Na substituting for Ga (site 1 of 3) in Ga7Te10 (space group R32) (1 in 14) was studied in B3LYP, where its theoretical largest spacing between adjacent energy levels near the Fermi level equals 1.595 eV and its theoretical HOMO-LUMO gap equals 1.595 eV.

Within PBEsol+DMFT, Ni₄Pt₅Co (space group P4/mmm) is found to have a theoretical VBM–CBM gap of 0.0 eV.

Within r²SCAN, CoIr₃La₂Si₄ (space group P4̄m2) is found to have a cell length a of 4.086 Å and a c-axis lattice parameter of 10.37 Å.

Within HSE06, a neutral In-on-Sc antisite in YSc2InN4 (space group Cmmm) (32-atom cell, from the pure elements) (remark: doubtful: it includes the strain energy of another functional's geometry) is found to have an E_f of 4.5 eV.

Within r²SCAN, a neutral Rb interstitial in CsRbPdS2 (space group Imm2) (35-atom cell) is found to have a maximum atomic displacement in the host lattice of 1.472 Å.

Within vdW-DF2, a Li substitutional on Cu in Cu₂SrO₃ (space group Cmmm) (1 of 12 replaced) is found to have a mean density of states in a window of roughly ±0.4 eV centred on EF of 0.294 states/eV per atom.

A Te substitutional on Ir in iridium pernitride (space group P2₁/c) (1 of 16 replaced) was studied in SevenNet-l3i5 (machine-learned potential), where its ΔE_sub equals 1.7 eV.

The neutral Sn vacancy (site 1 of 3) in NbSn₃TiS₁₀ (space group P3m1) (45-atom cell, chemical potentials of the pure elements) was studied in LDA (remark: doubtful: it includes the strain energy of another functional's geometry), where its E_f equals 5.8 eV.

Sn5SiGe8 (space group Cm) was studied in r²SCAN, where its mean atomic volume equals 27 Å^3/atom.

Within PET-OMat-S (machine-learned potential), W8Ge2GaSi13 (space group I4mm) (close pair) is found to have an E_int of the pair (< 0 for attraction) of 0.082 eV.

Zn₂AgY₃Mg₃ (space group P31m) was studied in r²SCAN, where its cell length a equals 7.541 Å and its c-axis lattice parameter equals 4.184 Å.

The (112̄0) face of TlPbCsCl₆ (space group P312) (film thickness 7.2 Å) was studied in HSE06, where its ionization potential (IP) equals 7.8 eV.

The (001) face of Ni₂Co (space group Immm) (film thickness 3.7 Å) was studied in HSE06 (remark: doubtful: the cells may be in different spin or electronic states, so their differences needn't come from the stated change), where its workfunction equals 3.9 eV.

In₃AlSc₂N₆ (space group P31m) was studied in PBEsol, where its Hill-averaged shear modulus GH equals 54.80 GPa, its E_VRH equals 146.5 GPa, its ω_max(Γ) of the simulation cell equals 657.4 1/cm, its E_mix (ref. AlInN₂ and ScInN₂, both P3m1) equals -4.345 meV per atom, its Poisson's ratio νH in the Hill approximation equals 0.336 and its polycrystalline longitudinal sound velocity equals 6.447 km/s.

Within r²SCAN, an As substitutional on P in AuCaP (space group P6₃/mmc) (1 of 8 replaced) is found to have a ΔE_sub of 0.0 eV.

Within r²SCAN+rVV10, IrRhCoAl3 (space group P4mm) is found to have a mean density of states in a window of roughly ±0.2 eV centred on EF of 0.204 states/eV per atom, a spin polarization near the Fermi level of 42.14 % and a largest atomic spin magnetic moment of 0.681 μ_B.